Computed values

r²SCAN+rVV10 gives one HF molecule in hydrogenated amorphous silicon nitride (SiN:H) with 20% H (modelled as Si44N62H26) (at one cell's bottleneck, in a ring of 9 Si and 9 N atoms, centred 1.58 Å from the nearest atom of the undisturbed glass, closest contact H to N 1.40 Å) (remark: not checked against measurements; the glass is a bond-switching model; for the intact gas, which may also react with the glass) a barrier to permeation (highest point of the easiest path through the glass, relative to the free gas) of -0.10 eV, a barrier to diffusion (highest point of the easiest path through the glass, relative to the lowest site) of 0.60 eV and a zero-point correction to the barrier to permeation of 0.04 eV.
r²SCAN on r²SCAN+rVV10 geometries predicts that one Ar atom in Al2SiO5 (amorphous) (closest guest–host pair Ar···O at 2.46 Å, in one cell's bottleneck, bounded by a ring of 5 Al, 2 Si and 7 O and centred 1.48 Å from the nearest atom of the glass without the guest) (remark: not checked against measurements; a learned potential made the glass; bonds of the glass change) has a barrier to permeation (highest point of the easiest path through the glass, relative to the free gas) of 2.80 eV.
r²SCAN+rVV10 gives one He atom in low-density a-SiO2 (diffusion bottleneck of a single cell, in an Si9O9 ring, centered 2.86 Å from the closest atom of the guest-free glass, closest contact d(He–O) = 2.88 Å) (remark: not checked against measurements; the glass is a bond-switching model) a barrier to permeation (highest point of the easiest path through the glass, relative to the free gas) of -0.01 eV, a barrier to diffusion (highest point of the easiest path through the glass, relative to the lowest site) of 0.03 eV and a zero-point correction to the barrier to permeation of 0.02 eV.
rev-vdW-DF2 on r²SCAN+rVV10 geometries predicts that one Ar atom in hydrogenated amorphous silicon carbide (a-SiC:H, 42 at.% H, Si40C44H60 cell) (bottleneck in one glass cell, ring composition 9 Si + 9 C, center-to-nearest-atom distance 1.56 Å in the unperturbed host, shortest contact r(Ar···H) = 2.09 Å) (remark: not checked against measurements; the glass is a bond-switching model) has a barrier to permeation (highest point of the easiest path through the glass, relative to the free gas) of 2.24 eV and a barrier to diffusion (highest point of the easiest path through the glass, relative to the lowest site) of 2.54 eV.
PBE0-D3(BJ) on r²SCAN+rVV10 geometries gives one triplet O2 molecule in borophosphosilicate glass with a 3:2:14 molar ratio of boron to phosphorus to silicon (model composition Si28B6P4O75) (at one cell's bottleneck, in a ring of 5 Si, 1 B, 1 P and 7 O atoms, centred 2.21 Å from the nearest atom of the undisturbed glass, closest contact O to B 2.46 Å) (remark: not checked against measurements; the glass is a bond-switching model; the search can miss sites where the gas takes an electron or reacts) a barrier to permeation (highest point of the easiest path through the glass, relative to the free gas) of 0.59 eV and a barrier to diffusion (highest point of the easiest path through the glass, relative to the lowest site) of 0.77 eV.
rev-vdW-DF2 on r²SCAN+rVV10 geometries predicts that one Ar atom in Si3N4 (amorphous) (in a ring of 5 Si and 5 N atoms at the bottleneck of a single cell, with a closest contact of 2.40 Å (Ar–Si), centered 2.03 Å from the nearest atom in the unperturbed amorphous structure) (remark: not checked against measurements; a learned potential made the glass; bonds of the glass change) has a barrier to permeation (highest point of the easiest path through the glass, relative to the free gas) of 6.50 eV and a barrier to diffusion (highest point of the easiest path through the glass, relative to the lowest site) of 5.51 eV.
PBE0-D3(BJ) on r²SCAN+rVV10 geometries gives one triplet O2 molecule in Si2N2O (amorphous) (at one cell's bottleneck, in a ring of 6 Si, 5 N and 1 O atoms, centred 1.85 Å from the nearest atom of the undisturbed glass, closest contact O to N 2.36 Å) (remark: not checked against measurements; a learned potential made the glass; the search can miss sites where the gas takes an electron or reacts; for the intact gas, which may also react with the glass) a barrier to permeation (highest point of the easiest path through the glass, relative to the free gas) of 3.13 eV and a barrier to diffusion (highest point of the easiest path through the glass, relative to the lowest site) of 2.50 eV.
PBE0-D3(BJ) on r²SCAN+rVV10 geometries predicts that one CH4 molecule in methylated silica glass (SiCOH) with three Si atoms per methyl group (simulation cell Si30C10O55H30) (closest guest–host pair H···H at 2.01 Å, in one cell's bottleneck centred 1.27 Å from the nearest atom of the glass without the guest) (remark: not checked against measurements; the glass is a bond-switching model) has a barrier to permeation (highest point of the easiest path through the glass, relative to the free gas) of 0.49 eV and a barrier to diffusion (highest point of the easiest path through the glass, relative to the lowest site) of 0.77 eV.
PBE0-D3(BJ) on r²SCAN+rVV10 geometries gives one Ne atom in amorphous HfO2 (at one cell's bottleneck, in a ring of 4 Hf and 4 O atoms, centred 1.47 Å from the nearest atom of the undisturbed glass, closest contact Ne to O 2.12 Å) (remark: not checked against measurements; a learned potential made the glass; bonds of the glass change) a barrier to permeation (highest point of the easiest path through the glass, relative to the free gas) of 3.13 eV and a barrier to diffusion (highest point of the easiest path through the glass, relative to the lowest site) of 2.93 eV.
r²SCAN+rVV10 predicts that one Ar atom in amorphous Si40O40N18C10H14 cell representing SiOCN with 11 at.% H (remark: not checked against measurements; the glass is a bond-switching model) has a barrier to permeation (highest point of the easiest path through the glass, relative to the free gas, median over 5 cells) of 1.04 eV, a barrier to permeation with zero-point energy (highest point of the easiest path through the glass, relative to the free gas, median over 5 cells) of 1.07 eV, a barrier to diffusion (highest point of the easiest path through the glass, relative to the lowest site, median over 5 cells) of 1.33 eV and a barrier to diffusion with zero-point energy (highest point of the easiest path through the glass, relative to the lowest site, median over 5 cells) of 1.34 eV.
rev-vdW-DF2 on r²SCAN+rVV10 geometries predicts that one Cl2 molecule in P-doped silica glass (PSG, atomic P/Si = 1/8, Si32P4O74 supercell) (remark: not checked against measurements; the glass is a bond-switching model; in some cells what the saddle joins is unconfirmed, or the top is approximate, as no saddle converged, or the gas only turns or shifts at the saddle) has a barrier to permeation (highest point of the easiest path through the glass, relative to the free gas, median over 5 cells) of 1.40 eV and a barrier to diffusion (highest point of the easiest path through the glass, relative to the lowest site, median over 5 cells) of 1.69 eV.
PBE0-D3(BJ) on r²SCAN+rVV10 geometries gives one CO2 molecule in H-free amorphous silicon oxycarbide with 9 at.% C (Si42C10O64 model) (at the bottleneck in one periodic cell, closest contact 2.84 Å between C of the gas and O of the glass, opening centred 2.83 Å from the nearest atom of the undisturbed structure) (remark: not checked against measurements; the glass is a bond-switching model; for the intact gas, which may also react with the glass; one of the path's saddles is unconfirmed, so the barrier may be too low) a barrier to permeation (highest point of the easiest path through the glass, relative to the free gas) of -0.25 eV and a barrier to diffusion (highest point of the easiest path through the glass, relative to the lowest site) of 0.13 eV.
rev-vdW-DF2 on r²SCAN+rVV10 geometries predicts that one CO molecule in amorphous Si28B24N54C8H10 cell representing SiBCN with 8 at.% H (at the bottleneck of one simulation cell, in a ring of 7 Si, 2 B and 9 N atoms, centered 1.65 Å from the nearest atom of the unperturbed glass, shortest contact C–H 1.93 Å) (remark: not checked against measurements; the glass is a bond-switching model; for the intact gas, which may also react with the glass) has a barrier to permeation (highest point of the easiest path through the glass, relative to the free gas) of 0.68 eV and a barrier to diffusion (highest point of the easiest path through the glass, relative to the lowest site) of 1.08 eV.
r²SCAN on r²SCAN+rVV10 geometries gives one H2 molecule in Ga2O3 (amorphous) (diffusion bottleneck of a single cell, in an Ga4O4 ring, centered 1.56 Å from the closest atom of the guest-free glass, closest contact d(H–O) = 1.94 Å) (remark: not checked against measurements; a learned potential made the glass; for the intact gas, which may also react with the glass) a barrier to permeation (highest point of the easiest path through the glass, relative to the free gas) of 1.97 eV and a barrier to diffusion (highest point of the easiest path through the glass, relative to the lowest site) of 1.81 eV.
PBE0-D3(BJ) on r²SCAN+rVV10 geometries gives one H2 molecule in amorphous AlN (remark: not checked against measurements; a learned potential made the glass; for the intact gas, which may also react with the glass; may be too low, as a cell with no path isn't counted) a barrier to permeation (highest point of the easiest path through the glass, relative to the free gas, median over 4 cells) of 3.95 eV and a barrier to diffusion (highest point of the easiest path through the glass, relative to the lowest site, median over 4 cells) of 3.73 eV.
r²SCAN+rVV10 gives one H2O molecule in amorphous HfAl2O5 (at one cell's bottleneck, centred 1.73 Å from the nearest atom of the undisturbed glass, closest contact H to O 1.30 Å) (remark: not checked against measurements; a learned potential made the glass; for the intact gas, which may also react with the glass) a barrier to permeation (highest point of the easiest path through the glass, relative to the free gas) of 1.30 eV and a zero-point correction to the barrier to permeation of 0.13 eV.
r²SCAN on r²SCAN+rVV10 geometries predicts that one N2 molecule in Al2O3 (amorphous) (at the bottleneck in one periodic cell, closest contact 1.95 Å between N of the gas and O of the glass, opening centred 0.73 Å from the nearest atom of the undisturbed structure) (remark: not checked against measurements; a learned potential made the glass; bonds of the glass change; for the intact gas, which may also react with the glass; the gas is partly an ion, which semilocal DFT favours; one of the path's saddles is unconfirmed, so the barrier may be too low; a lower path may be missing) has a barrier to permeation (highest point of the easiest path through the glass, relative to the free gas) of 5.29 eV and a barrier to diffusion (highest point of the easiest path through the glass, relative to the lowest site) of 4.27 eV.
r²SCAN+rVV10 predicts that one Xe atom in amorphous carbon hydrogenated to 36 at.% H (model composition C96H54) (passing through the 24-membered carbon ring at one cell's bottleneck, centered 1.79 Å from the nearest atom of the glass before gas insertion, closest approach Xe to H 2.27 Å) (remark: not checked against measurements; the glass is a bond-switching model) has a barrier to permeation (highest point of the easiest path through the glass, relative to the free gas) of 3.36 eV, a barrier to diffusion (highest point of the easiest path through the glass, relative to the lowest site) of 3.58 eV and a zero-point correction to the barrier to permeation of 0.02 eV.
r²SCAN+rVV10 predicts that one Ar atom in TiO2 (amorphous) (at the bottleneck in one periodic cell, closest contact 2.50 Å between Ar of the gas and Ti of the glass, opening centred 1.16 Å from the nearest atom of the undisturbed structure) (remark: not checked against measurements; a learned potential made the glass; bonds of the glass change; the gas only turns or shifts at the saddle; the barrier is only a lower bound for its path; a lower path may be missing) has a barrier to permeation (highest point of the easiest path through the glass, relative to the free gas) of 4.33 eV, a barrier to diffusion (highest point of the easiest path through the glass, relative to the lowest site) of 3.48 eV and a zero-point correction to the barrier to permeation of 0.03 eV.
PBE0-D3(BJ) on r²SCAN+rVV10 geometries predicts that one He atom in ZrO2 (amorphous) (diffusion bottleneck of a single cell, in an Zr4O4 ring, centered 0.52 Å from the closest atom of the guest-free glass, closest contact d(He–O) = 2.23 Å) (remark: not checked against measurements; a learned potential made the glass; bonds of the glass change) has a barrier to permeation (highest point of the easiest path through the glass, relative to the free gas) of 2.18 eV and a barrier to diffusion (highest point of the easiest path through the glass, relative to the lowest site) of 1.98 eV.
rev-vdW-DF2 on r²SCAN+rVV10 geometries gives one triplet O2 molecule in porous methylated silica glass (SiCOH) containing two CH3 groups per three Si (modeled by Si27C18O45H54) (at the bottleneck in one periodic cell, closest contact 2.75 Å between O of the gas and H of the glass, opening centred 2.62 Å from the nearest atom of the undisturbed structure) (remark: not checked against measurements; the glass is a bond-switching model; the search can miss sites where the gas takes an electron or reacts; a lower path may be missing; the top is approximate, as no saddle converged) a barrier to permeation (highest point of the easiest path through the glass, relative to the free gas) of -0.17 eV and a barrier to diffusion (highest point of the easiest path through the glass, relative to the lowest site) of 0.04 eV.
PBE0-D3(BJ) on r²SCAN+rVV10 geometries gives one H2O molecule in Ta2O5 (amorphous) (diffusion bottleneck of a single cell, in an Ta6O6 ring, centered 0.98 Å from the closest atom of the guest-free glass, closest contact d(H–O) = 1.75 Å) (remark: not checked against measurements; a learned potential made the glass; bonds of the glass change; for the intact gas, which may also react with the glass; a lower path may be missing; the top is approximate, as no saddle converged) a barrier to permeation (highest point of the easiest path through the glass, relative to the free gas) of 0.77 eV and a barrier to diffusion (highest point of the easiest path through the glass, relative to the lowest site) of 1.61 eV.
r²SCAN+rVV10 gives one N2 molecule in organosilicate glass (SiCOH) with one methyl group to each Si (modelled as Si22C22O33H66) (at one cell's bottleneck, centred 1.54 Å from the nearest atom of the undisturbed glass, closest contact N to H 2.46 Å) (remark: not checked against measurements; the glass is a bond-switching model; the gas only turns or shifts at the saddle; the top is approximate, as no saddle converged) a barrier to permeation (highest point of the easiest path through the glass, relative to the free gas) of 0.42 eV, a barrier to diffusion (highest point of the easiest path through the glass, relative to the lowest site) of 0.59 eV and a zero-point correction to the barrier to permeation of 0.03 eV.
r²SCAN+rVV10 gives one Ar atom in Al3O3N (amorphous) (in one cell's bottleneck window, ringed by 7 Al, 2 N and 5 O, centered 0.81 Å from the nearest glass atom before guest insertion, minimum Ar–Al separation 2.39 Å) (remark: not checked against measurements; a learned potential made the glass; bonds of the glass change; a lower path may be missing) a barrier to permeation (highest point of the easiest path through the glass, relative to the free gas) of 5.53 eV, a barrier to diffusion (highest point of the easiest path through the glass, relative to the lowest site) of 4.56 eV and a zero-point correction to the barrier to permeation of 0.03 eV.